DFT results

Q: What does HSE give for the beryllium-magnesium pair (Be_Al–Mg_Al) in aluminum nitride AlN (charge 0, spin 1, about C1 symmetry, nucleus: Al with 4 N at 1.87 to 1.92 Å, 3.79 Å from the atom with the most spin)?
A: The ²⁷Al CQ is 5.49 MHz, the asymmetry parameter η is 0.43, the local spin population from Voronoi analysis is 0.001 electrons, the integrated s spin density inside the atomic PAW sphere is -0.003 electrons, the spin-up minus spin-down p occupation in the atom's PAW sphere is -0.002 electrons and the d-projected spin magnetization within the atom's PAW sphere is 0.005 electrons.

Task: estimate the PBEsol on HSE06 geometries result for F on O's site next to Ga on Al's site in theta-Al2O3 (C2/m) (charge 0, spin 1/2, on the Al site with 4 O at a mean 1.77 Å and the O site with 3 Al at a mean 1.83 Å, about Cs symmetry, nucleus: Al with 6 O at 1.82 to 2.02 Å, 3.25 Å from the atom with the most spin, mean of 2 alike) (remark: this charge is never the stable one).
Answer: ²⁷Al CQ -4.75 MHz and local spin population from Voronoi analysis 0.006 electrons